Calculated properties

According to HSE06, Ca3Mg2As2Te2 (R-3m, no. 166) has a calculated direct band gap of 2.80 eV and a calculated electronic band gap E_g with SOC included of 1.82 eV. According to HSE06, In3AlO6 (indium aluminum oxide) (R-3, no. 148) has a calculated direct band gap of 3.53 eV, a calculated electronic band gap E_g with SOC included of 3.38 eV, a density of 6.60 g/cm^3 and a decomposition energy (negative if stable) of 26 meV/atom. At the HSE06+D3 level, GaSBr (R3m, no. 160) shows a calculated direct band gap of 2.65 eV and a density of 4.15 g/cm^3. According to r2SCAN, Li6AcSb3 (R-3m) has a calculated direct band gap of 1.13 eV. At the r²SCAN+U level, CeV2O7 (Pa-3) shows a calculated direct band gap of 2.26 eV. At the HSE06 level, LaTe2 (C2/m) shows a calculated direct band gap of 1.24 eV and a calculated electronic band gap E_g with SOC included of 0.71 eV. According to HSE06, La4Al6O15 (lanthanum aluminum oxide) (C2/c, no. 15) has a calculated direct band gap of 6.14 eV, a calculated electronic band gap E_g with SOC included of 6.11 eV, a density of 4.69 g/cm^3 and a decomposition energy (negative if stable) of 93 meV/atom. According to HSE06, RaMg2As2 (radium magnesium arsenide) (P-3m1, no. 164) has a calculated direct band gap of 1.79 eV and a calculated electronic band gap E_g with SOC included of 1.59 eV. At the HSE06 level, BiCoO3 (bismuth cobalt oxide) (R3c, no. 161) shows a calculated direct band gap of 2.05 eV. According to HSE06, BaAu2O2 (barium gold oxide) (I41/amd, no. 141) has a calculated direct band gap of 2.63 eV and a calculated electronic band gap E_g with SOC included of 2.08 eV. At the HSE06 level, Mg3Al4O9 (magnesium aluminum oxide) (P-1, no. 2) shows a calculated direct band gap of 6.66 eV and a decomposition energy (negative if stable) of 41 meV/atom. At the HSE06 level, Mg3TeSe2 (Cmcm, no. 63) shows a calculated direct band gap of 2.03 eV and a calculated electronic band gap E_g with SOC included of 1.92 eV.